Bi2CaO6Pd [R3, no. 146] by SevenNet-l3i5 (machine-learned potential) → average volume per atom 14.7 Å³/atom
Au9Ni2Pt [C2/m, no. 12] by HSE06 (remark: doubtful: the cells may be in different spin or electronic states, so their differences needn't come from the stated change) → density of states within about 0.4 eV of the Fermi energy 0.268 states/eV per atom, mixing enthalpy with respect to R-3m PtAu3 and R-3m NiAu3 -129.8 meV per atom
BeCd4Se5 [I-4, no. 82], at 2 gigapascals by r²SCAN (remark: without LO-TO splitting) → highest optical phonon frequency at Γ 463 cm⁻¹
AsCa2Cu2P [P-6m2, no. 187], -0.8% axial strain in the [1-100] direction by r²SCAN → lowest optical-branch frequency at the BZ center (negative for an imaginary mode) 90.84 cm⁻¹